DFT results

Formula & System & Functional & Remark & ¹⁷O NMR quadrupolar coupling parameter C_Q [MHz] & Quadrupolar asymmetry \\
\hline
amorphous indium zinc oxide with an atomic In:Zn ratio of 2:1 & O atom (bonded to 2 In and 1 Zn at 1.92 to 2.09 Å), defect-free, quenched sample 4 & r2SCAN meta-GGA & such values missed their lab check; a learned potential made the glass & 5.28 & 0.42 \\